{"formula": "GaTm₂Te", "sg": "Cmcm", "xc": "HSE06 hybrid DFT", "remark": "4f levels left out", "calculated band gap [eV]": 0.00}
{"formula": "LiCa4B3N6", "sg": "Im-3m", "xc": "GW (G0W0@r2SCAN)", "calculated band gap [eV]": 4.10}
{"formula": "Mo₁₂ScGd₇O₄₈", "sg": "Cm", "xc": "HSE06 hybrid DFT", "calculated band gap [eV]": 4.93}
{"formula": "Pd₇CaSe₁₆O₄₀", "sg": "P1̄", "xc": "HSE06+D3", "calculated band gap [eV]": 3.04}
{"formula": "Sr₇CrZr₈B₁₆O₄₈", "sg": "P1̄", "xc": "r2SCAN0", "calculated band gap [eV]": 5.26}
{"formula": "AlCr₂B₂ MAB phase", "xc": "r2SCAN meta-GGA", "calculated band gap [eV]": 0.00}
{"formula": "ZnSnB₂O₆", "sg": "R3̄", "xc": "HSE06 hybrid DFT", "calculated band gap [eV]": 5.13}
{"formula": "Co₇Fe", "sg": "Im3̄m", "xc": "DFT (PBEsol)", "calculated band gap [eV]": 0.00}